First-principles data

Crystal & Space group & Theory & Remark & Debye temperature from elastic constants [K] \\
\hline
CuInSc2 & P4/mmm, no. 123 & PBEsol & - & 335.2 \\
LaBr2I & Cmcm & PBEsol & - & 141.2 \\
LuRhF6 & R-3 & HSE06 & doubtful: it relaxed to a cell whose proportions differ from the given one's by over 8% & 268.0 \\
ZrAgIn & P63/mmc & PBEsol & - & 310.6 \\